Computed values

According to r2SCAN+rVV10, a vacuum-separated Hf0.5Zr0.5O2 (111) slab containing 2 cation planes and constructed from the nonpolar orthorhombic structure (space group Pbcn) (indices based on a 4.9 × 5.7 × 5.2 Å unit cell, layered Hf/Zr ordering, bare surfaces) (remark: not checked against measurements; the film left that phase as it relaxed, and what it became depends on the search) has a mean cation q_Bader (cation layer 1 from the surface, two-face average) of 2.62 e.
According to r2SCAN+rVV10, a substrate-free HfO2 film with a thickness of 6 cation layers, cut parallel to the (001) plane of the polar Pca21 crystal (polar axis c, in-plane lattice relaxed, with areas as cut, with 1 × (OH⁻ added on the positive face and H⁺ added on the negative face) per 26 Å² cell) (remark: not checked against measurements) has an avg. cation Bader charge, cation layer no. 1 from positive polar face of 2.62 e, an avg. cation Bader charge, cation layer no. 2 from positive polar face of 2.66 e, an avg. cation Bader charge, cation layer no. 3 from positive polar face of 2.66 e, an avg. cation Bader charge, cation layer no. 4 from positive polar face of 2.66 e, an avg. cation Bader charge, cation layer no. 5 from positive polar face of 2.66 e and an avg. cation Bader charge, cation layer no. 6 from positive polar face of 2.62 e.
At the r2SCAN+rVV10 level, a free-standing (010) film of 6 cation layers cut from monoclinic (P21/c) ZrO2 (1×2 cell, bare) (remark: not checked against measurements) shows a mean cation q_Bader (cation layer 1 from the surface, two-face average) of 2.62 e, a mean cation q_Bader (cation layer 2 from the surface, two-face average) of 2.66 e and a mean cation q_Bader (cation layer 3 from the surface, two-face average) of 2.67 e.